Simulation summary

| crystal | space group | theory | superconducting critical temperature T_c (anisotropic Migdal–Eliashberg) [K] |
|---|---|---|---|
| GeMoZr | Cmce | anisotropic Eliashberg theory in PBEsol | 3.2 |